DFT results

formula; case; method; ω_harm (64-site cell, 1 k-point) [cm^-1]
Si; nearest-neighbor Te_Si–O_i pair, charge 0, Cs symmetry, local vibrational mode: the highest of 2, an asymmetric Si-O-Si stretch; PBEsol at r2SCAN's lattice; 1053